Simulation summary

MgY2N (P63/mmc)
functional: PET-OMat-S (machine-learned potential)
bulk modulus: 56 GPa

BeOsSi (I4mm)
functional: PBEsol
bulk modulus: 258 GPa

Cu2ZnSiSe2Te2 (Fmm2)
functional: PET-OMAD-S (machine-learned potential)
bulk modulus: 62 GPa

CaAs2N4 (Cc)
functional: PET-OMat-S (machine-learned potential)
bulk modulus: 66 GPa

TiZnB (P-3m1)
functional: MACE-MPA-0 (machine-learned potential)
bulk modulus: 121 GPa

Ta4Mo3 (P6/mmm)
functional: SevenNet-l3i5 (machine-learned potential)
bulk modulus: 230 GPa

Sc6In2O (Fm-3m)
functional: MACE-MPA-0 (machine-learned potential)
bulk modulus: 73 GPa

TiNb2Si2C5 (P3m1)
functional: PBEsol
bulk modulus: 200 GPa